hybrid DFT (HSE06) run on Mo3S2Se4 [P-3m1] finished: mean density of states in a window of roughly ±0.2 eV centred on E_F = 0.313 states/eV per atom
DFT-PBEsol run on Sb3AlNAs3 [Cm], -1.5% biaxial strain in the (001) plane finished: maximum first-shell Al–neighbour separation r_max = 1.856 Å, perpendicular strain ε_⊥ along the (001) normal = 1.472 %
DFT-PBEsol run on Nb2N [R-3m] finished: atomic volume = 13.4 Å3/atom
DFT (r2SCAN) run on CdZn7S6Se2 [P3m1] finished: electron effective mass m* = 0.19 m₀
DFT (LDA) run on NiRhCu8 [P2/m] (remark: doubtful: it includes the strain energy of another functional's geometry) finished: enthalpy of mixing ΔH_mix from the R-3m end members NiCu4 and RhCu4 = -6.335 meV/atom
DFT (r2SCAN) run on La2AgIn3 [P3m1], at 3 GPa finished: mean density of states in a window of roughly ±0.2 eV centred on E_F = 0.158 states/eV per atom
MACE-MPA-0 (machine-learned potential) run on hexagonal Ni3Sn, +2.4% uniaxial strain along [1-100] finished: frequency of the lowest Γ-point optical mode (negative values denote imaginary frequencies) = 87.71 1/cm
MACE-MPA-0 (machine-learned potential) run on LuC8 [P6/mmm] finished: enthalpy of formation = -0.11 eV/atom
BEEF-vdW run on ZrRhPdAu [Pmmm] finished: atomic volume = 16.9 Å3/atom
DFT-PBEsol run on Cs2Cd2SnTe4 [C2/m], -3% uniaxial strain along [100] finished: ε(0) = 21.4
HSEsol run on BaAs2 [P21/m], on the lattice of CaAs2 finished: mean density of states in a window of roughly ±0.2 eV centred on E_F = 0.083 states/eV per atom
DFT (r2SCAN) run on V2NiSi2 [Immm] finished: density = 5.772 g/cm^3, avg. NN distance r_NN = 2.336 Å, unit-cell edge length a = 3.569 Å, unit cell dimension b = 4.894 Å, length of lattice vector c = 7.142 Å, average nearest-neighbor distance at the 15-coordinate V site = 2.786 Å